Calculated properties

Q: What does r2SCAN+rVV10 give for a neutral Si atom on C's site in H-covered (110) surface of diamond (1.07 nm² cell) (remark: this method missed its lab check)?
A: The segregation energy from the fifth atomic layer to the top atomic layer (negative if favourable) is -2.03 eV, the segregation energy from the fifth atomic layer to the second atomic layer (negative if favourable) is -0.81 eV, the segregation energy from the fifth atomic layer to the third atomic layer (negative if favourable) is -0.19 eV and the segregation energy from the fifth atomic layer to the fourth atomic layer (negative if favourable) is -0.04 eV.

Q: What does RPBE//r2SCAN+rVV10 give for a neutral P atom on N's site in clean (11-20)-oriented GaN surface (1.14 nm² cell) (remark: r2SCAN+rVV10 missed its lab check)?
A: The segregation energy from the fifth atomic layer to the top atomic layer (negative if favourable) is -2.56 eV, the segregation energy from the fifth atomic layer to the second atomic layer (negative if favourable) is -0.39 eV, the segregation energy from the fifth atomic layer to the third atomic layer (negative if favourable) is -0.25 eV and the segregation energy from the fifth atomic layer to the fourth atomic layer (negative if favourable) is -0.05 eV.